Compound, Space group, Case, Theory, Spin polarisation near the Fermi level [%], max. atomic spin moment ms [μB]
ordered BaTa0.5Nb0.5O3, Fm-3m, "Fe replacing Ta, on 1 of 4 sublattice sites", optB88-vdW, -22.65, 3.391